{"formula": "ordered CuSe0.5S0.5", "sg": "P-4m2", "xc": "DFT (r2SCAN)", "electric field gradient Vzz at Cu [×10²¹ V/m²]": -2.29, "(Vxx − Vyy)/Vzz at the Cu site": 0.90, "magnitude of e²qQ/h at the Cu site [MHz]": 12.2, "position of the highest-frequency peak in the copper NQR spectrum [MHz]": 6.85, "electric field gradient Vzz at Se [×10²¹ V/m²]": -4.22, "(Vxx − Vyy)/Vzz at the Se site": 0.00}
{"formula": "CaFeV(P2O7)2", "sg": "P1", "xc": "r2SCAN+U", "electric field gradient Vzz at V [×10²¹ V/m²]": -7.79, "(Vxx − Vyy)/Vzz at the V site": 0.46, "magnitude of e²qQ/h at the V site [MHz]": 9.79, "position of the highest-frequency peak in the vanadium NQR spectrum [MHz]": 2.05}
{"formula": "BiMn2I8", "sg": "C2/m", "xc": "r2SCAN+U+rVV10", "electric field gradient Vzz at Bi [×10²¹ V/m²]": 4.55, "(Vxx − Vyy)/Vzz at the Bi site": 0.18, "magnitude of e²qQ/h at the Bi site [MHz]": 46.5, "position of the highest-frequency peak in the bismuth NQR spectrum [MHz]": 7.72, "electric field gradient Vzz at Mn [×10²¹ V/m²]": -1.70, "(Vxx − Vyy)/Vzz at the Mn site": 0.98}
{"formula": "Lu2GeO5", "sg": "P2_1/c", "xc": "DFT (r2SCAN)", "electric field gradient Vzz at Ge [×10²¹ V/m²]": 8.49, "(Vxx − Vyy)/Vzz at the Ge site": 0.70, "magnitude of e²qQ/h at the Ge site [MHz]": 40.2, "position of the highest-frequency peak in the germanium NQR spectrum [MHz]": 6.43}
{"formula": "Rb2Bi2USe6", "sg": "C2/m", "xc": "r2SCAN+rVV10", "electric field gradient Vzz at Rb [×10²¹ V/m²]": -4.14, "(Vxx − Vyy)/Vzz at the Rb site": 0.21, "magnitude of e²qQ/h at the Rb site [MHz]": 13.4, "position of the highest-frequency peak in the rubidium NQR spectrum [MHz]": 6.73, "electric field gradient Vzz at Bi [×10²¹ V/m²]": -6.42, "(Vxx − Vyy)/Vzz at the Bi site": 0.19}
{"formula": "NaLi2InCl6", "sg": "R3", "xc": "DFT (r2SCAN)", "electric field gradient Vzz at Na [×10²¹ V/m²]": 0.143, "(Vxx − Vyy)/Vzz at the Na site": 0.00, "magnitude of e²qQ/h at the Na site [MHz]": 0.358, "position of the highest-frequency peak in the sodium NQR spectrum [MHz]": 0.179, "electric field gradient Vzz at In [×10²¹ V/m²]": 0.092, "(Vxx − Vyy)/Vzz at the In site": 0.00}
{"formula": "Y5Cu4Zn", "sg": "P4/mmm", "xc": "DFT (r2SCAN)", "electric field gradient Vzz at Zn [×10²¹ V/m²]": -0.67, "(Vxx − Vyy)/Vzz at the Zn site": 0.00, "magnitude of e²qQ/h at the Zn site [MHz]": 1.97, "position of the highest-frequency peak in the zinc NQR spectrum [MHz]": 0.592}
{"formula": "CoTiF6", "sg": "C2/m", "xc": "r2SCAN+U", "electric field gradient Vzz at Co [×10²¹ V/m²]": 9.00, "(Vxx − Vyy)/Vzz at the Co site": 0.06, "magnitude of e²qQ/h at the Co site [MHz]": 91.4, "position of the highest-frequency peak in the cobalt NQR spectrum [MHz]": 19.6, "electric field gradient Vzz at Ti [×10²¹ V/m²]": 0.174, "(Vxx − Vyy)/Vzz at the Ti site": 0.77}